First-principles data

[transition-state theory on rev-vdW-DF2//r2SCAN+rVV10] amorphous SiO₂ with 4.1 OH/nm², reaction O-H* + MoCl5 → O-MoCl4* + HCl at a full inhibitor layer of pinacolborane (bound by HBpin + H* → BC6H12O2* + H2; 2.8 per nm²), less one molecule per cell,, 1.45 nm² slab cell, gas phase at 10 Pa (remark: not checked against measurements; one patch of a glass that a learned potential made; the slab has a lower form; with estimated vibrations): Arrhenius activation energy for reaction from the adsorbed state (400 °C) = 0.97 eV, log10 k_fwd (k_fwd in s⁻¹, adsorbed reactant) at 400 °C = 4.8, decadic logarithm of the reverse reaction rate constant, k in s⁻¹, at 400 °C = 8.7, −kB d ln k_des/d(1/T) of the gaseous product at 400 °C = 0.24 eV, log10 of the rate coefficient for desorption of the gaseous product in s⁻¹ at 400 °C = 12.5, log10 of the reaction probability at 400 °C = -7.8